Calculated properties

Crystal & System & Method & Remark & 200 °C forward rate constant, log10(k/s⁻¹) & 300 °C forward rate constant, log10(k/s⁻¹) & 400 °C forward rate constant, log10(k/s⁻¹) & Base-10 logarithm of the per-site reverse rate constant in s⁻¹ at 300 °C and unit coverages \\
\hline
loss of one H atom from adsorbed CH$_3$CH$_2$I to the Ir(111) surface, leaving CH$_2$CH$_2$I* and H*, at a PF$_3$ precoverage of 2.9 per nm² & 1.03 nm² cell & harmonic transition-state theory on rev-vdW-DF2 & this method missed its lab check on clean surfaces' barriers & 1.9 & 3.7 & 4.9 & 4.5 \\